Simulation summary

## ZnHgGeTe₄ (space group C2)
optB88-vdW results
remark: doubtful: it includes the strain energy of another functional's geometry
energy of mixing from Hg2GeTe4 and Zn2GeTe4 in the I-4 structure: 12.19 meV/atom